DFT results

| Formula | Space group | System | Method | Remark | Result |
|---|---|---|---|---|---|
| monoclinic hafnium oxide | No. 14 | complex formed by substitutional aluminum on the hafnium site and substitutional calcium on the hafnium site, charge -3, atom: Al with 6 O at 1.82 to 2.17 Å, part of the defect | r2SCAN ΔSCF | such values missed their lab check, which had only other elements | Al 2p core-level binding energy shift relative to substitutional Al on the Hf site in charge state -1 -0.68 eV; initial-state component of the Al 2p XPS chemical shift, referenced to aluminum substituting for hafnium in the -1 charge state -0.70 eV; final-state contribution to the Al 2p core-level shift relative to Al on the Hf site in charge state -1 0.02 eV |
| hexagonal lanthanum oxide | No. 164 | complex formed by substitutional aluminum on the lanthanum site and substitutional germanium on the lanthanum site, charge -1, atom: Al with 4 O at 1.77 to 1.83 Å, part of the defect | PBEsol ΔSCF on r2SCAN geometries | such values missed their lab check, which had only other elements | Al 2p core-level binding energy shift relative to substitutional Al on the La site in charge state 0 -0.18 eV |
| amorphous HfO2 on amorphous Al2O3 | - | Al atom (bonded to 4 O at 1.81 to 2.06 Å; 1.7 Å from the defect's centre; at the interface) at an O vacancy (charge -2; 0.5 Å into the amorphous HfO2 from the interface) in a stack | PBEsol ΔSCF on HSE06 geometries | atoms' shifts narrowly missed their lab check; one small model of the interface; includes a wider rearrangement of the stack; the frozen core made Al's shifts 12% off in test molecules | Al 2p BE shift (reference: mean peak position inside the amorphous Al2O3, defect absent) -0.66 eV; initial-state (IS) core-level shift ΔEIS of Al 2p, with the mean binding energy inside the defect-free amorphous Al2O3 taken as zero 0.31 eV; final-state contribution to the Al 2p core-level shift relative to the mean line inside defect-free amorphous Al2O3 -0.97 eV |
| wurtzite aluminum nitride | No. 186 | complex formed by substitutional carbon on the nitrogen site and substitutional sulfur on the nitrogen site, charge 0, atom: Al with 1 C at 1.87 Å, 2 N at 1.87 Å and 1 S at 2.23 Å, 1.9 Å from the defect | r2SCAN ΔSCF | such values missed their lab check, which had only other elements | ΔEB(Al 2p) relative to the perfect crystal -0.65 eV; initial-state contribution to the Al 2p core-level shift relative to the perfect crystal -0.42 eV; final-state term of the Al 2p CLS (referenced to the defect-free bulk) -0.23 eV |
| wurtzite GaN | P63mc | Al on Ga's site next to Be on Ga's site, charge -1, atom: Al with 4 N at 1.88 to 1.93 Å, part of the defect | PBEsol ΔSCF on r2SCAN geometries | such values missed their lab check, which had only other elements | Al 2p core-level binding energy shift relative to substitutional Al on the Ga site in charge state 0 -0.45 eV |
| GaN(0001) with an overlayer of Al2O3 | - | Al atom (bonded to 4 O at 1.73 to 1.82 Å; 3.2 Å from the defect's centre; 1.6 Å into the amorphous Al2O3 from the interface at the Ga face (0001) of GaN) at an O vacancy with added H (charge +3; 2.7 Å into the amorphous Al2O3 from the interface at the Ga face (0001) of GaN) in a stack | PBEsol ΔSCF on HSE06 geometries | atoms' shifts narrowly missed their lab check; one small model of the interface; the glass has partly ordered; includes a wider rearrangement of the stack; atoms move off their sites; the passivant doesn't stay bonded at the defect; the frozen core made Al's shifts 12% off in test molecules | Al 2p BE shift (reference: mean peak position inside the amorphous Al2O3, defect absent) 0.43 eV; initial-state (IS) core-level shift ΔEIS of Al 2p, with the mean binding energy inside the defect-free amorphous Al2O3 taken as zero 0.57 eV; final-state contribution to the Al 2p core-level shift relative to the mean line inside defect-free amorphous Al2O3 -0.14 eV |
| amorphous Al2O3 film on a monolayer of WSe2 | - | Al atom (bonded to 5 O at 1.83 to 1.99 Å; 1.8 Å from the defect's centre; 2.2 Å into the amorphous Al2O3 from the interface) at an O dangling bond (backed by one Al) (charge -1; 1.4 Å into the amorphous Al2O3 from the interface) in a stack | PBEsol ΔSCF on HSE06+D3(BJ) geometries | atoms' shifts narrowly missed their lab check; one small model of the interface; includes a wider rearrangement of the stack; a bond of the stack has broken; the frozen core made Al's shifts 12% off in test molecules | defect-induced shift in the Al 2p binding energy of the same atom 0.08 eV; Al 2p chemical shift due to initial-state effects, relative to the same atom in the defect-free system 0.17 eV; final-state relaxation contribution to the Al 2p BE shift vs. the same atom with no defect -0.09 eV |